DFT results

A sheet of SnGeS2Se2 [Pm] (1 layer) was studied in vdW-DF-C09 (remark: doubtful), where its ionization potential equals 5.94 eV.
Va$_\text{Co}^{×}$ in Co [#225] (27 atoms/cell) was studied in DFT-PBEsol, where its density of states within about 0.4 eV of the Fermi level equals 1.088 states/eV per atom, its spin polarisation near the Fermi level equals -69.46 %, its net spin moment of the cell equals 43.41 μB and its largest spin moment on one atom equals 1.776 μB.
Within DFT-PBEsol, the CoFe(10$\bar{1}$0) surface [#166] (3.6 Å thick film) is found to have a mean distance to the nearest neighbour of 2.380 Å, a distance between the film's outermost nuclei of 2.236 Å and a shortest distance between two atoms of 2.364 Å.
the ZrSi2-type HfGe$_{2}$(001) surface (3.8 Å thick film) was studied in DFT-r2SCAN, where its density of states within about 0.2 eV of the Fermi level equals 0.596 states/eV per atom.